First-principles data

We ran r2SCAN+rVV10 on monoclinic Cl4I2ReTl2 (C2/m) and found that its effective mass of electrons is 6.00 mₑ. When monoclinic Br6KOs (C2/c) is calculated with r2SCAN+rVV10, the effective mass of electrons is 2.60 mₑ. We ran r2SCAN+rVV10 on triclinic C15H11Cl2N3O2S (P-1) and found that its effective mass of electrons is 12.00 mₑ. When triclinic NiRhSe6 (P-1) is calculated with r2SCAN meta-GGA, the effective mass of electrons is 2.00 mₑ. When hexagonal InSSeY (P-6m2) is calculated with r2SCAN+rVV10, the effective mass of electrons is 0.59 mₑ. We ran r2SCAN+rVV10 on rhombohedral PoSb2Se2 (R3m) and found that its effective mass of electrons is 0.23 mₑ. We ran r2SCAN+U on Cu5Co19O32 (Cm) and found that its effective mass of electrons is 13.00 mₑ. When monoclinic ordered Cd0.5Zn0.5Cl2 (C2/m) is calculated with r2SCAN+rVV10, the effective mass of electrons is 0.38 mₑ. When cubic ordered In0.25Al0.75Sb (P-43m) is calculated with r2SCAN+rVV10, the effective mass of electrons is 0.30 mₑ. When triclinic AuBr8Te (P-1) is calculated with r2SCAN+rVV10, the effective mass of electrons is 1.60 mₑ. When rhombohedral I2Sn2Te (R-3m) is calculated with r2SCAN+rVV10, the effective mass of electrons is 0.29 mₑ. We ran r2SCAN+rVV10 on monoclinic LaRb2S4Sc (P2/m) and found that its effective mass of electrons is 0.77 mₑ. When gamma′-GaSe (R-3m) is calculated with r2SCAN+rVV10, the effective mass of electrons is 0.16 mₑ. When GaSe (phase not stated) is measured, the electron mass is 0.3 m_e (along c, direct-gap conduction band minimum). We ran r2SCAN meta-GGA on cubic cobalt sulfarsenide (P2_13) and found that its effective mass of electrons is 2.90 mₑ. We ran r2SCAN meta-GGA on monoclinic O8TlV3 (P2_1/m) and found that its effective mass of electrons is 3.00 mₑ. When monoclinic AlBi2BrCl4Te2 (C2/c) is calculated with r2SCAN+rVV10, the effective mass of electrons is 0.24 mₑ. When NbIrCuGa (F-43m) is calculated with r2SCAN meta-GGA, the effective mass of electrons is 0.36 mₑ. We ran r2SCAN+rVV10 on tetragonal FrLiMgPo2 (I-4m2) and found that its effective mass of electrons is 0.15 mₑ. When tetragonal As2CdRb2Yb (P-4m2) is calculated with r2SCAN+rVV10, the effective mass of electrons is 0.60 mₑ. We ran r2SCAN meta-GGA on monoclinic Cr2Na3PdSe6 (C2/m) and found that its effective mass of electrons is 1.10 mₑ. When monoclinic CdH2O7P2 (C2/c) is calculated with r2SCAN meta-GGA, the effective mass of electrons is 0.50 mₑ. We ran r2SCAN+rVV10 on C13H10Br2N2O (P21212) and found that its effective mass of electrons is 4.10 mₑ. We ran r2SCAN+U on cubic Eu2GdO6U (Fm-3m) and found that its effective mass of electrons is 0.44 mₑ. When monoclinic C2LuNaO6 (C2/c) is calculated with r2SCAN meta-GGA, the effective mass of electrons is 1.40 mₑ.